Simulation summary

When Fe$_{4}$Pt$_{9}$Au$_{3}$ [P4/mmm, No. 123] is calculated with r²SCAN, the net moment is 0.0 μB/atom.
When MgRh$_{7}$H$_{2}$ [P4/mmm, No. 123] is calculated with PBE, the density is 10.32 g/cm³, the energy above competing phases is 22 meV/atom, the cohesive energy is 4.71 eV/atom and the states at Fermi level is 1.03 per eV per atom.
When KLi2NbO4 [Ama2] is calculated with PBEsol, the rise of pressure for each kelvin at fixed volume and 300 K by PBEsol is 2.92 MPa/K.
When GdSbF$_{6}$ [R3, No. 146] is calculated with r²SCAN+rVV10, the energy of formation is -3.3 eV/atom.
We ran r²SCAN on Cs$_{3}$Fe$_{4}$(PO$_{4}$)$_{4}$ [P1, No. 1] and found that its volume is 17 Å³/atom.
When CuAlTe2 [Pna21] is calculated with r²SCAN, the energy of formation is -0.4 eV/atom.
When KFe(SeO$_{4}$)$_{2}$ [C2/m, No. 12] is calculated with r²SCAN+U, the density is 3.51 g/cm³.
When olivine Fe$_{2}$SiSe$_{4}$ is calculated with a study of an altermagnet's splitting in HSE06 (with r²SCAN's k-mesh correction) (remark: from a coarse k-mesh), the mean altermagnetic splitting in HSE06 is 0.024 eV.
We ran r²SCAN on Mg$_{2}$SbN$_{3}$ [P4$_{2}$/mnm, No. 136] and found that its density is 4.17 g/cm³, its energy above competing phases is 39 meV/atom and its cohesive energy is 3.88 eV/atom.
When Fe$_{3}$S$_{4}$ [Fd$\bar{3}$m, No. 227] is calculated with PBE, the energy of formation is -0.4 eV/atom.
When Fe$_{4}$Co$_{9}$ [R$\bar{3}$m, No. 166] is calculated with PBE, the density is 8.33 g/cm³, the energy above competing phases is 98 meV/atom, the cohesive energy is 4.93 eV/atom and the states at Fermi level is 1.04 per eV per atom.
When RbNa$_{2}$P [Pmmn, No. 59] is calculated with r²SCAN+rVV10, the energy of formation is -0.4 eV/atom.
When K$_{4}$GeV$_{7}$O$_{20}$ [Pc, No. 7] is calculated with r²SCAN+U, the density is 3.24 g/cm³ and the energy above competing phases is 23 meV/atom.
When Rb$_{2}$CoI$_{4}$ [P2$_{1}$/m, No. 11] is calculated with r²SCAN+rVV10, the largest atomic moment is 2.44 μB, the magnetisation is 0.00 T and the lead of parallel spins over the best other order is -6 meV per magnetic atom.
When Gd3Pt2AuBi3 [P3m1] is calculated with r²SCAN, the density is 11.83 g/cm³, the energy above competing phases is 55 meV/atom, the cohesive energy is 4.71 eV/atom and the states at Fermi level is 0.45 per eV per atom.
When Sr$_{3}$CaCu [R$\bar{3}$m, No. 166] is calculated with r²SCAN, the volume is 44 Å³/atom.
When Ba$_{3}$Al$_{4}$Ge$_{2}$ [P$\bar{6}$2m, No. 189] is calculated with r²SCAN, the energy of formation is -0.5 eV/atom.
We ran PBE on BaCaY$_{2}$O$_{5}$ [Cmcm, No. 63] and found that its energy of formation is -3.2 eV/atom.
We ran PBE on Ba$_{2}$BiAs$_{2}$ [Fmmm, No. 69] and found that its density is 6.07 g/cm³, its energy above competing phases is 107 meV/atom, its cohesive energy is 3.24 eV/atom and its states at Fermi level is 0.33 per eV per atom.
When Cu$_{2}$SiTe$_{3}$ [C2, No. 5] is calculated with r²SCAN, the energy of formation is -0.1 eV/atom.
We ran r²SCAN+U on CsBiFe$_{2}$O$_{5}$ [P2/c, No. 13] and found that its energy of formation is -1.6 eV/atom.
When Zr$_{2}$SiOS$_{2}$ [P4/nmm, No. 129] is calculated with PBE, the volume is 16 Å³/atom.
When Tl3GeTe3 [P-1] (no spin) is calculated with r²SCAN+rVV10, the shear modulus is 5.7 GPa and the Young's modulus is 15.5 GPa.
When HfZrNi [P4/mbm, No. 127] is calculated with PBE, the energy of formation is -0.3 eV/atom.
When W2Co2NiSi [Cmcm] is calculated with r²SCAN, the largest atomic moment is 1.36 μB, the magnetisation is 0.48 T, the size of the spin polarisation at Fermi level is 4 % and the lead of parallel spins over the best other order is 12.4 meV per magnetic atom.
When Ir$_{3}$AsS$_{4}$ [Cc, No. 9] is calculated with r²SCAN, the energy of formation is -0.5 eV/atom.
When Ti$_{2}$Co$_{3}$IrBe$_{2}$ [Pn$\bar{3}$m, No. 224] is calculated with r²SCAN (remark: the magnetic order is undecided), the largest atomic moment is 0.74 μB, the magnetisation is 0.00 T, the size of the spin polarisation at Fermi level is 0.0 % and the lead of parallel spins over the best other order is -4 meV per magnetic atom.
We ran r²SCAN+rVV10 on ScPdAs [F$\bar{4}$3m, No. 216] and found that its bulk modulus is 122 GPa.
We ran PBE on Cs$_{2}$MnCrO$_{4}$ [I$\bar{4}$, No. 82] and found that its volume is 19 Å³/atom.
When Li$_{2}$CuBN$_{2}$ [P4$_{2}$/mnm, No. 136] is calculated with HSE06, the theoretical band gap is 3.3 eV.
We ran r²SCAN+rVV10 on LiAlSnSe$_{4}$ [I$\bar{4}$, No. 82] and found that its volume is 26 Å³/atom.
Experiment gives HfO2 (P21/c) a band gap of 5.7 eV (monoclinic). We ran r²SCANh on baddeleyite-type HfO$_{2}$ and found that its theoretical band gap is 5.5 eV.